Simulation summary

* amorphous mixed oxide of indium, gallium and zinc in the atomic proportions 1:1:2, Zn atom (bonded to 4 O; 3.74 Å from the defect) at interstitial H (charge +1; as a hydroxyl; nearest metals In at 2.5 Å, In at 2.6 Å, Zn at 2.7 Å, In at 2.8 Å and Zn at 2.8 Å): LAK on r2SCAN geometries (remark: such values missed their lab check; a learned potential made the glass; the sign means little, as η is near 1) ⁶⁷Zn quadrupolar coupling constant C_Q 18.8 MHz